At the an independent-particle absorption spectrum (r2SCAN, shifted to G0W0's gap) level, tetragonal Ba₃Sc₂O₅Te (P4/mmm) shows a refractive-index anisotropy at 285 nm of 0.230, a real refractive index (285 nm) of 2.59 and a calculated blueshift of the optical absorption onset from the electronic band gap of 0.26 eV. According to an independent-particle absorption spectrum (r2SCAN, shifted to G0W0's gap), rhombohedral BaSbO₃ (R-3) has a refractive-index anisotropy at 285 nm of 0.008, a real refractive index (285 nm) of 1.94 and a calculated blueshift of the optical absorption onset from the electronic band gap of 1.21 eV. According to an independent-particle absorption spectrum (r2SCAN, shifted to G0W0's gap), tetragonal AlTiTaO₆ (P-42₁m) has a refractive-index anisotropy at 285 nm of 0.117, a real refractive index (285 nm) of 2.46 and a calculated blueshift of the optical absorption onset from the electronic band gap of 0.45 eV. At the an independent-particle absorption spectrum (r2SCAN, shifted to G0W0's gap) level, hexagonal Ba₃(BO₃)P (P6₃/mmc) shows a refractive-index anisotropy at 285 nm of 0.347, a real refractive index (285 nm) of 2.41 and a calculated blueshift of the optical absorption onset from the electronic band gap of 0.27 eV.